According to PET-OMat-S (machine-learned potential), hexagonal Sc3ZnGa3Ge2 (P-62m) has an average volume per atom of 18 Å³/atom.